First-principles data

At the r2SCAN+rVV10 level, a surface O atom (bonded to 3 Hf, and to Al of the adsorbate; 3.1 Å below the adsorbate-free surface's top heavy atom) beside intact adsorbed AlEt3 on am-HfO$_2$ with a surface F concentration of 6.7 at./nm² (areal coverage of 0.84 per square nanometer) (remark: one small patch, and a learned potential made the glass; the surface is metastable, as it has a lower form) shows a shortest O–Hf bond of 2.18 Å, a d$_{max}$(O–Hf) of 2.28 Å and an O–Al bond length to the adsorbate of 1.89 Å.